Computed values

Mn2ZnGa in I4/mmm by r2SCAN -> cell volume per atom 14.1 A^3/atom